DFT results

formula	symmetry	case	theory	N(E) within ~0.2 eV of EF [states/eV per atom]	strain-induced change in total energy [meV per atom]	mean biaxial stress (tension positive) [GPa]
Zr6AlSb	C2/m	+1% biaxial strain in the (001) plane	PBEsol	1.066	1.133	1.065